The band of the rock of CH2 bonded to C and Si (mixed with the symmetric Si-O stretch of O bonded to C and Si; 2 modes per cell) at the reacting site after the step Si-H* + Si(nPr)(OMe)3 → Si-Si(nPr)(OMe)2* + MeOH on H-passivated Si(100)-2×1 surface made up of H–Si–Si–H dimers (1.2 nm² cell) was studied in PBEsol (remark: not checked against measurements; the product may have lower forms), where its infrared band strength per cell for out-of-plane polarisation equals 33 km/mol.
Within rev-vdW-DF2 with spin-orbit coupling, a stack of 3 WSe₂ monolayers arranged AbA, BcB, CaC from bottom to top (sites lettered from the bottom, anions in capitals, doped by two symmetric gates, carriers at 300 K, atoms held fixed) (remark: not checked against measurements; rough if the carriers fill a light pocket) is found to have a Fermi level (VBM set to zero) when doped with 3×10¹³ holes per square centimetre of -59 meV, a Fermi level (VBM set to zero) when doped with 1×10¹³ holes per square centimetre of -15 meV, a Fermi level (VBM set to zero) when doped with 0.3×10¹³ holes per square centimetre of 19 meV, a Fermi-level offset E_F − E_c at an n-type sheet carrier concentration of 0.3×10¹³ cm⁻² of -43 meV, a Fermi-level offset E_F − E_c at an n-type sheet carrier concentration of 1×10¹³ cm⁻² of -6 meV and a Fermi-level offset E_F − E_c at an n-type sheet carrier concentration of 3×10¹³ cm⁻² of 38 meV.
Within LAK on r2SCAN geometries, an O atom (bonded to 2 Ga and 1 Zn; 1.50 Å from the defect) at interstitial H (charge +1; as a hydroxyl; nearest metals Zn at 2.5 Å, Zn at 2.5 Å, In at 2.5 Å, Ga at 2.8 Å and Ga at 2.8 Å) in a-InGaZnO (In:Ga:Zn = 4:2:3) (remark: such values missed their lab check; a learned potential made the glass) is found to have a C_Q(¹⁷O) of 3.69 MHz.
aqueous-phase [Au(NH₂OH)(H₂O)]+ (linear, singlet, ligand bound by 1 amine N, protonated at O on N; ligand, in any protonation state: hydroxylamine) was studied in ωB97M-V/SMD//B3LYP-D4 with no outer waters, where its E_HOMO equals -10.120 eV, its LUMO eigenvalue (state may have diffuse character) equals 0.639 eV, its continuum solvation free energy ΔG_solv equals -295.7 kJ/mol and its dipole moment relative to the centre of mass equals 4.49 D.
Within PBEsol, B on Si's site in 3C-SiC (F-43m) (charge -1) is found to have a B–C distance to the 4 nearest C neighbors of 1.76 angstrom and a B–C stretching force constant for the 4 nearest C neighbors of 3.2 eV/Å².
Within r²SCAN, polar orthorhombic (Pca21) HfO2 with Gd on 6.25% of the cation sites and Nb on 6.25% of the cation sites (stress-free, one quasi-random Hf28Gd2Nb2O64 cell, uniform polarization reversal through the tetragonal structure) (remark: not checked against measurements; probably an upper bound) is found to have a ferroelectric switching barrier of 60.3 meV per formula unit.
Within CCSD(T)//ωB97X-D3(BJ), gaseous GeH2(OH2) (name: aquadihydridogermanium) (remark: not checked against measurements) is found to have a vertical ionization energy of 8.54 eV, an IP_ad of 7.76 eV, an adiabatic electron affinity (anion is a weakly bound complex of fragments) of 1.03 eV and a vertical detachment energy (VDE) of the anion as a loosely bound fragment complex of 1.50 eV.
HfI4 adsorbed on a full inhibitor layer of ethanol (bound by EtOH → C2H5O* + ½ H2; 6.7 per nm²) on bare (110) face of tungsten (1.48 nm² cell) was studied in transition-state theory on rev-vdW-DF2//r2SCAN+rVV10 (remark: not checked against measurements; with estimated vibrations), where its log10 of the rate constant for non-dissociative desorption in s⁻¹ at 150 °C equals 12.7.